crystal & symmetry & system & theory & remark & result \\
\hline
IrPtSi2 & P21/m & +2% biaxial strain in the (010) plane & revPBE & - & density of states within about 0.2 eV of the Fermi level 0.195 states/eV per atom \\
cubic potassium chloroplatinate & No. 225 & on the lattice of K2PtBr6 & TPSS & - & theoretical smallest direct gap 2.259 eV \\
trigonal Cd$_6$Te$_5$Se & No. 157 & - & bond-order (force field) & - & volume 32.9 Å³/atom \\
monoclinic YAl$_2$N$_3$ & No. 11 & - & DFT-PBEsol & - & shear modulus (Hill average) 112.0 GPa; Young's modulus (Hill average) 269.1 GPa; Poisson's ratio (Hill average) 0.201; longitudinal speed of sound in a polycrystal 7.880 km/s; transverse speed of sound in a polycrystal 4.819 km/s \\
rhombohedral NbV$_2$MoO$_6$ & No. 146 & - & DFT-PBEsol & doubtful & lattice constant a 4.827 Å; lattice constant c 15.23 Å; density 6.270 g/cm³; mean distance to the nearest neighbour 2.003 Å \\
trigonal Ga$_2$NP & No. 156 & on the lattice of Ga2NAs & PBE+D3 & - & theoretical band gap 0.00 eV \\
scheelite-type NaO$_4$I & - & - & PBE0@PBE & - & theoretical smallest direct gap 4.720 eV \\
TeCr3O8 & Pm & - & PET-OMat-S (machine-learned potential) & - & lowest optical phonon at the zone centre (negative if imaginary) -60.02 cm⁻¹ \\